Calculations on YTi4Cu3O12 (space group Im-3) (+1.6% uniaxial strain along [111], other dimensions held) with CHGNet 0.3.0 (machine-learned potential) yield a strain-induced change in total energy of 2.106 meV atom⁻¹ and a uniaxial stress (+ tensile, − compressive) of 4.066 GPa. Calculations on YLu2F9 (space group P-3m1, #164) (uniaxial strain ∥ [11-20]: +2%) with DFT-PBEsol yield a strain-induced change in total energy of 1.734 meV atom⁻¹ and a uniaxial stress (+ tensile, − compressive) of 2.543 GPa. Calculations on wurtzite GaN (space group P63mc, #186) ((0001) in-plane biaxial strain of -0.5%) with rSCAN yield a strain-induced change in total energy of 0.968 meV atom⁻¹ and a mean biaxial stress (tension positive) of -2.338 GPa. With hybrid DFT (HSE06), we obtain for Ba2ZrTiO6 (space group Fm-3m, #225) (uniaxial strain ∥ [001]: +1%) (remark: doubtful: it includes the strain energy of another functional's geometry) a strain-induced change in total energy of 0.219 meV atom⁻¹. With DFT (LDA), we obtain for a 2D sheet of FePTe3 (+2% in-plane uniaxial strain perpendicular to the shortest lattice vector) a strain-induced change in total energy of 3.094 meV atom⁻¹, a uniaxial stress (tension positive) of 1.298 N/m and a near-Fermi-level density of states (DOS, window half-width ≈ 0.2 eV) of 0.498 states/eV per atom. With PET-OMAD-S (machine-learned potential), we obtain for GaAlNP (space group Pmm2, #25) (uniaxial strain ∥ [100]: -1.5%) a strain-induced change in total energy of 1.807 meV atom⁻¹ and a uniaxial stress (+ tensile, − compressive) of -2.426 GPa. With Stillinger-Weber (force field), we obtain for a 2D sheet of Mo3S5Te (under an in-plane biaxial strain of +0.5%) a strain-induced change in total energy of 0.575 meV atom⁻¹ and an average in-plane stress σ_2D (+ tensile, − compressive) of 0.605 N/m. Calculations on HfTa2ZrSi4 (space group Pmm2) (+2% biaxial strain in the (001) plane, other dimensions held) with DFT-PBE (remark: doubtful) yield a strain-induced change in total energy of 14.60 meV atom⁻¹. With DFT-PBEsol, we obtain for GeSi3C3Sn (space group Cm, #8) (uniaxial strain ∥ [100]: +3%) a strain-induced change in total energy of 9.536 meV atom⁻¹ and a uniaxial stress (+ tensile, − compressive) of 7.325 GPa. Calculations on ZnV2O6 (space group C2, #5) (+2.25% equibiaxial strain in (001), other strain components zero) with DFT (r2SCAN) (remark: doubtful: it includes the strain energy of another functional's geometry) yield a strain-induced change in total energy of 6.088 meV atom⁻¹. Calculations on HfTa2NbC4 (space group Cm, #8) ((001) in-plane biaxial strain of -0.75%) with PET-MAD-S 1.6 (machine-learned potential) yield a strain-induced change in total energy of 2.136 meV atom⁻¹ and a mean biaxial stress (tension positive) of -3.994 GPa. Calculations on RbTl2Bi (space group Fm-3m, #225) (+1.6% equibiaxial strain in (001), other strain components zero) with CHGNet 0.3.0 (machine-learned potential) yield a strain-induced change in total energy of 2.477 meV atom⁻¹ and a mean biaxial stress (tension positive) of 0.709 GPa. With DFT (r2SCAN), we obtain for chalcopyrite MgSiN2 ((001) in-plane biaxial strain of -3.6%) a strain-induced change in total energy of 17.91 meV atom⁻¹ and a mean biaxial stress (tension positive) of -7.809 GPa. Calculations on 8H-ZnS (uniaxial strain ∥ [0001]: +1%) with DFT-PBE yield a strain-induced change in total energy of 0.648 meV atom⁻¹ and a uniaxial stress (+ tensile, − compressive) of 1.147 GPa. Calculations on CuZn2ScSe4 (space group I-42m, #121) ((001) in-plane biaxial strain of -1%) with DFT-PBE yield a strain-induced change in total energy of 1.036 meV atom⁻¹. Calculations on TlAlF4 (space group P4/mmm, #123) (+3% [001] uniaxial strain, lateral dimensions fixed) with PET-OMAD-S (machine-learned potential) yield a strain-induced change in total energy of 2.981 meV atom⁻¹ and a uniaxial stress (+ tensile, − compressive) of 2.223 GPa. Calculations on Ti2Si2N4SO (space group Cm, #8) ((001) in-plane biaxial strain of -1%) with DFT-PBE yield a strain-induced change in total energy of 2.739 meV atom⁻¹ and a mean biaxial stress (tension positive) of -3.083 GPa. With DFT-PBE, we obtain for InVC2 (space group P3m1, #156) (uniaxial strain ∥ [0001]: -1%) a strain-induced change in total energy of 0.702 meV atom⁻¹ and a uniaxial stress (+ tensile, − compressive) of -1.689 GPa. With PET-OMat-S (machine-learned potential), we obtain for Al2GeSiO7 (space group Cm, #8) (-2.25% equibiaxial strain in (001), other strain components zero) a strain-induced change in total energy of 12.35 meV atom⁻¹ and a mean biaxial stress (tension positive) of -8.652 GPa. With SevenNet-0 (machine-learned potential), we obtain for hexagonal La2O2S (space group P-3m1, #164) ((10-10) in-plane biaxial strain of -1.2%) a strain-induced change in total energy of 2.598 meV atom⁻¹ and a mean biaxial stress (tension positive) of -1.767 GPa. Calculations on In3Ga3WO12 (space group R3, #146) (+2% equibiaxial strain in (0001), other strain components zero) with PET-OMat-S (machine-learned potential) yield a strain-induced change in total energy of 7.460 meV atom⁻¹ and a mean biaxial stress (tension positive) of 4.721 GPa. With DFT-PBEsol, we obtain for SiO2 (space group P6222, #180) ((0001) in-plane biaxial strain of +0.5%) a strain-induced change in total energy of 0.284 meV atom⁻¹ and a mean biaxial stress (tension positive) of 0.707 GPa. With PET-OMat-S (machine-learned potential), we obtain for Sr3MgPtO6 (space group R-3c, #167) (uniaxial strain ∥ [1-100]: -2.4%) a strain-induced change in total energy of 3.861 meV atom⁻¹ and a uniaxial stress (+ tensile, − compressive) of -3.751 GPa. Calculations on ordered Ge0.25Si0.75O2 (space group Cmmm, #65) ((010) in-plane biaxial strain of +1.5%) with PET-MAD-S 1.6 (machine-learned potential) yield a strain-induced change in total energy of 8.928 meV atom⁻¹ and a mean biaxial stress (tension positive) of 11.34 GPa.